First-principles data

DFT (LDA) gives PbZnO2 (space group P4mm) (remark: doubtful: it relaxed to a cell whose proportions differ from the given one's by over 8%) a mean atomic volume of 14.5 Å³ per atom.
DFT (PBEsol) predicts that monoclinic K2Y2SO3 (space group Pm, No. 6) has a mean atomic volume of 18.3 Å³ per atom.